DFT results

We ran DFT-r2SCAN on a (100) film of Cu3Sb (about 9 Å thick) and found that its density of states N(E) averaged over approximately EF ± 0.2 eV is 0.210 states/eV per atom.

We ran DFT-PBEsol on IrO2 [P42/mnm] and found that its density of states N(E) averaged over approximately EF ± 0.2 eV is 0.496 states/eV per atom.

When the (001) face of PdNiSi₂ [P2₁/m] (5.9 Å thick layer) is calculated with DFT-PBE, the density of states N(E) averaged over approximately EF ± 0.2 eV is 0.543 states/eV per atom.

We ran DFT (LDA) on the (001) face of TiNbN₂ [I4₁/amd] (6.5 Å thick layer) and found that its density of states N(E) averaged over approximately EF ± 0.2 eV is 0.548 states/eV per atom.